r²SCAN ΔSCF on r²SCAN+rVV10 geometries run on clean (001)-oriented monoclinic HfO2 surface, Cl atom (in Cl4Ta; bonded to Ta; one of 2 alike) of reacted TaCl5 (split into Cl4Ta (on Hf and O) and Cl (on Hf)), coverage 0.95 per nm² (remark: its lab check passed, but had no case like this; the surface is metastable, as it has a lower form; other products may be lower) finished: BE(Cl 2p3/2) relative to E_vac of the surface prior to adsorption (single-line experimental calibration) = 203.95 eV
PBEsol ΔSCF on r²SCAN+rVV10 geometries run on pristine (101) facet of anatase TiO2, Cl atom (bonded to Al) of intact adsorbed AlCl3, coverage 0.86 per nm² (remark: its lab check passed, but had no case like this) finished: BE(Cl 2p3/2) relative to E_vac of the surface prior to adsorption (single-line experimental calibration) = 204.23 eV
RPBE ΔSCF on r²SCAN+rVV10 geometries run on bare Ir(111), Cl atom (bonded to 3 Ir of the surface) of the adsorbed product of the step MoCl5 → MoCl4* + Cl*, coverage 0.98 per nm² (remark: its lab check passed, but had no case like this; the product may have lower forms) finished: Cl 2p3/2 core-level binding energy relative to EF (calibrated against one experimental peak) = 198.75 eV
HSE06 ΔSCF on r²SCAN+rVV10 geometries run on bare amorphous Al2O3, Cl atom (bonded to Zr, and to Al of the surface; one of 2 alike) of intact adsorbed ZrCl4, coverage 0.90 per nm² (remark: its lab check passed, but had no case like this; one small patch, and a learned potential made the glass; at best metastable, as a reacted form is lower) finished: BE(Cl 2p3/2) relative to E_vac of the surface prior to adsorption (single-line experimental calibration) = 205.40 eV
r²SCAN ΔSCF on r²SCAN+rVV10 geometries run on W(110) with one threefold-site O atom per two top-layer W atoms (2×1 periodicity), Cl atom (in Cl3Hf; bonded to Hf, and to 2 W of the surface) of the adsorbed product of the step HfCl4 → HfCl3* + Cl*, coverage 0.88 per nm² (remark: its lab check passed, but had no case like this; the product may have lower forms) finished: Cl 2p3/2 core-level binding energy relative to EF (calibrated against one experimental peak) = 198.96 eV
r²SCAN ΔSCF on r²SCAN+rVV10 geometries run on Ge(100)-p(2×2) (clean, buckled dimers), Cl atom (in AlCl2; bonded to Al; one of 2 alike) of the adsorbed product of the step AlCl3 → AlCl2* + Cl*, coverage 0.78 per nm² (remark: its lab check passed, but had no case like this; the product may have lower forms) finished: BE(Cl 2p3/2) relative to E_vac of the surface prior to adsorption (single-line experimental calibration) = 203.17 eV
PBEsol ΔSCF on r²SCAN+rVV10 geometries run on α-cristobalite SiO2(101) surface with 2.4 OSi(CH3)3 and 2.4 OH groups per nm², Cl atom (in Cl2OS; bonded to S; Cl-S 2.06 Å) of reacted SOCl2 (turned into CH3Cl2OS (with CH3 from the slab, on Si)), coverage 0.61 per nm² (remark: its lab check passed, but had no case like this; one of several forms of this termination; other products may be lower; less sure, as electrons probably drifted into a level that the hole pulls down) finished: BE(Cl 2p3/2) relative to E_vac of the surface prior to adsorption (single-line experimental calibration) = 204.81 eV
r²SCAN ΔSCF on r²SCAN+rVV10 geometries run on adsorbate-free Cu(111), Cl atom (bonded to W) of intact adsorbed WCl5, coverage 1.14 per nm² (remark: its lab check passed, but had no case like this; may be in another magnetic state; a charge-transfer final state, so the main line may lie higher) finished: Cl 2p3/2 core-level binding energy relative to EF (calibrated against one experimental peak) = 196.86 eV
r²SCAN ΔSCF on r²SCAN+rVV10 geometries run on hydroxylated m-ZrO2(-111) at a bridging OH coverage of 4.5 nm⁻², Cl atom (bonded to Si; accepting an H bond from O) of intact adsorbed SiCl4, coverage 0.75 per nm² (remark: its lab check passed, but had no case like this; partly dissociated, with a bond stretched by over 18%; a bond of the surface opens) finished: BE(Cl 2p3/2) relative to E_vac of the surface prior to adsorption (single-line experimental calibration) = 203.32 eV
PBEsol ΔSCF on r²SCAN+rVV10 geometries run on Y2O3(111) (bixbyite, clean surface), Cl atom (bonded to 3 Y of the surface) of reacted HfCl4 (split into Cl3Hf (on O and Y) and Cl (on Y)), coverage 0.52 per nm² (remark: its lab check passed, but had no case like this; other products may be lower) finished: BE(Cl 2p3/2) relative to E_vac of the surface prior to adsorption (single-line experimental calibration) = 203.16 eV
HSE06 ΔSCF on r²SCAN+rVV10 geometries run on clean (100)-oriented MgO surface, Cl atom (bonded to Ta) of intact adsorbed TaCl5, coverage 0.71 per nm² (remark: its lab check passed, but had no case like this; a bond of the surface opens) finished: BE(Cl 2p3/2) relative to E_vac of the surface prior to adsorption (single-line experimental calibration) = 202.94 eV
RPBE ΔSCF on r²SCAN+rVV10 geometries run on structurally distorted (100)-oriented cubic TaN with a bare surface, Cl atom (bonded to Ta of the surface) of reacted SiH3Cl (split into SiH2 (on N and Ta), H (on Ta) and Cl (on Ta)), coverage 0.65 per nm² (remark: its lab check passed, but had no case like this; the thin slab distorts; the surface is metastable, as it has a lower form; the slab is probably too thin, so it may be 0.4 eV off; other products may be lower) finished: Cl 2p3/2 core-level binding energy relative to EF (calibrated against one experimental peak) = 198.43 eV
PBEsol ΔSCF on r²SCAN geometries run on monoclinic HfO2(001) film with Ti3AlC(001) top and bottom electrodes, added Cl atom (bonded to 1 Ti at 2.43 Å and 3 Hf at 2.43 to 2.95 Å; 2.2 Å into the monoclinic HfO2(001) from the electrode's outer plane) at Cl on O's site (2.2 Å into the monoclinic HfO2(001) from the electrode's outer plane) in a stack (remark: atoms' shifts narrowly missed their lab check; one small model of the interface; the stack's own moments are left out; the oxide's binding energies are probably too high) finished: Fermi-level-referenced Cl 2p3/2 binding energy (calibrated with one measured line) = 200.35 eV
PBEsol ΔSCF on r²SCAN+rVV10 geometries run on bare C54-TiSi2(001), Cl atom (in Cl2MoO; bonded to Mo, and to Ti of the surface; Cl-Mo 2.41 Å, Cl-surface Ti 2.46 Å) of reacted MoOCl4 (split into Cl2Mo (on Si and Ti), O (on Si and Ti) and 2 × Cl (on Ti)), coverage 0.64 per nm² (remark: its lab check passed, but had no case like this; the thin slab distorts; the surface is metastable, as it has a lower form; other products may be lower) finished: Cl 2p3/2 core-level binding energy relative to EF (calibrated against one experimental peak) = 199.03 eV
r²SCAN ΔSCF on r²SCAN+rVV10 geometries run on adsorbate-free Ta(110), Cl atom (bonded to 3 Ta of the surface) of the adsorbed product of the step AlCl3 → AlCl2* + Cl*, coverage 0.81 per nm² (remark: its lab check passed, but had no case like this; the product may have lower forms) finished: Cl 2p3/2 core-level binding energy relative to EF (calibrated against one experimental peak) = 199.73 eV
HSE06 ΔSCF on r²SCAN+rVV10 geometries run on bare wurtzite ZnO(10-10), Cl atom (in Cl3Si; bonded to Si, and to Zn of the surface; Cl-Si 2.17 Å, Cl-surface Zn 2.42 Å) of the adsorbed product of the step Si2Cl6 → SiCl3* + SiCl3* (SiCl3 = trichlorosilyl), coverage 0.75 per nm² (remark: its lab check passed, but had no case like this; the product may have lower forms) finished: BE(Cl 2p3/2) relative to E_vac of the surface prior to adsorption (single-line experimental calibration) = 204.83 eV
PBEsol ΔSCF on r²SCAN+rVV10 geometries run on bare Rh(111), Cl atom (bonded to In, and to Rh of the surface; one of 3 alike) of intact adsorbed InCl3, coverage 1.01 per nm² (remark: its lab check passed, but had no case like this; at best metastable, as a reacted form is lower) finished: Cl 2p3/2 core-level binding energy relative to EF (calibrated against one experimental peak) = 197.73 eV
r²SCAN ΔSCF on r²SCAN+rVV10 geometries run on bare TiN(100), Cl atom (bonded to Ti of the surface) of the adsorbed product of the step AlCl3 → AlCl2* + Cl*, coverage 0.86 per nm² (remark: its lab check passed, but had no case like this; the product may have lower forms) finished: Cl 2p3/2 core-level binding energy relative to EF (calibrated against one experimental peak) = 197.98 eV
PBEsol ΔSCF on r²SCAN+rVV10 geometries run on 4H-SiC slab with a bare (11-20) face, Cl atom (in Cl3Si; bonded to Si; one of 2 alike) of reacted SiCl4 (split into Cl3Si (on C and Si) and Cl (on Si)), coverage 0.93 per nm² (remark: its lab check passed, but had no case like this; other products may be lower) finished: BE(Cl 2p3/2) relative to E_vac of the surface prior to adsorption (single-line experimental calibration) = 205.60 eV
r²SCAN ΔSCF on r²SCAN+rVV10 geometries run on Si(100)-(2×1), with one Cl on each dimer atom, Cl atom (in AlCl2; bonded to Al; one of 2 alike) of reacted AlMeCl2 (split into AlCl3 (with Cl from the slab, with no bond to the surface) and CH3 (on Si)), coverage 0.85 per nm² (remark: its lab check passed, but had no case like this; other products may be lower) finished: BE(Cl 2p3/2) relative to E_vac of the surface prior to adsorption (single-line experimental calibration) = 204.94 eV